{"formula": "Y2Ni3PdGa4", "sg": "P-4m2", "xc": "r2SCAN", "elastic constant (C11) [GPa]": 151, "elastic constant (C12) [GPa]": 101, "elastic constant (C13) [GPa]": 109, "elastic constant (C33) [GPa]": 160, "elastic constant (C44) [GPa]": 55.9, "elastic constant (C66) [GPa]": 44.6}